DFT results

According to r2SCAN+rVV10, CsTlAgBr6 (space group C2) has a VB1–VB2 splitting in the spin channel of the VBM of 0.37 eV.
At the r2SCAN level, tetragonal ordered Zr₂Sn₀.₅Ge₀.₅ (space group P4/mcc, No. 124) shows an average partial charge on zirconium by Bader partitioning of 0.78 e, an average partial charge on tin by Bader partitioning of -1.45 e and an average partial charge on germanium by Bader partitioning of -1.69 e.
At the r2SCAN level, Pd8SnP2 (space group C2/m) shows an ε_2 at 0.5 eV excluding the intraband (Drude) term of 75, an ε_2 at 0.75 eV excluding the intraband (Drude) term of 40, an ε_2 at 1 eV excluding the intraband (Drude) term of 33, an ε_2 at 1.25 eV excluding the intraband (Drude) term of 30, an ε_2 at 1.5 eV excluding the intraband (Drude) term of 22 and an ε_2 at 2 eV excluding the intraband (Drude) term of 16.
According to r2SCAN+U, rhombohedral Ni₂ScTaO₆ (space group R3, No. 146) has a magnitude of the spin contribution to the nickel magnetic moment in the presence of SOC of 1.67 μB.
At the r2SCAN+rVV10 shifted to the HSE06 gap level, monoclinic C₈H₂₀Cl₄N₂Pb (space group P2₁/c, No. 14) shows an index of refraction at 589 nm approximately perpendicular to the bc-plane of 1.75, a refractive index for 589 nm light polarised parallel to the b-axis of 1.78 and a refractive index n for 589 nm light polarised at 8° to the c axis of 1.79.
At the r2SCAN+rVV10 level, rhombohedral K₃Ce₃HfSe₈ (space group R3̄m, No. 166) shows a depth of the other spin channel's band edge below the valence band maximum of 1.44 eV and an energy of the other spin channel's band edge above the conduction band minimum of 0.12 eV.
At the r2SCAN level, monoclinic In₅Ga₄ (space group C2/m, No. 12) shows an absorption cross section per unit volume of a small sphere in water from 400 to 700 nm of 4.4 μm²/μm³ and an absorption cross section per unit volume of a small sphere in water from 700 to 1350 nm of 1.3 μm²/μm³.
At the r2SCAN level, cubic MgHfPdAu (space group F4̄3m, No. 216) shows a computed band gap including spin-orbit coupling of 0.00 eV.